{"compound": "Dy2O3", "space_group": "R-3", "method": "r²SCAN", "ΔEf [eV/atom]": -3.79, "measured": "Dy2O3 (Ia-3): formation enthalpy -1863.6 kJ/mol, or -3.863 eV/atom"}
{"compound": "B₄FeNiW₄", "space_group": "P4/mnc, #128", "method": "r²SCAN", "max. atomic moment [μB]": 2.24, "spontaneous magnetization [T]": 0.00, "absolute value of the spin polarization at EF [%]": 0.0, "energetic preference for ferromagnetism over the lowest-lying alternative ordering [meV per magnetic atom]": -45}
{"compound": "Gd₂O₅Pd₂", "space_group": "P4₂/m, #84", "method": "r²SCAN", "max. atomic moment [μB]": 6.85, "spontaneous magnetization [T]": 0.00, "energetic preference for ferromagnetism over the lowest-lying alternative ordering [meV per magnetic atom]": -2}
{"compound": "Gd₂Ge₂Pb", "space_group": "P4/mbm, #127", "method": "r²SCAN", "net magnetization [Bohr magnetons per atom]": 0.00}
{"compound": "Bi₂Sb₄Se₂Te₇", "space_group": "P3̄m1, #164", "method": "HSE", "calculated energy gap [eV]": 0.23}
{"compound": "AsLuNi", "space_group": "P6₃/mmc, #194", "method": "r²SCAN", "bulk modulus B [GPa]": 123}
{"compound": "Rh₃SrZn₂", "space_group": "P6/mmm, #191", "method": "r²SCAN", "volume [A^3/atom]": 17.4}
{"compound": "AlBaP₃Zn₂", "space_group": "P4₂/mmc, #131", "method": "LAK", "volume [A^3/atom]": 22.6}